K₂PbPuSe₄ (space group P2/m) / hybrid DFT (HSE06) / calculated E_gap: 0.70 eV
ordered Mg₀.₅Hg₀.₅S (space group Cm) / hybrid DFT (HSE06) / calculated E_gap: 2.05 eV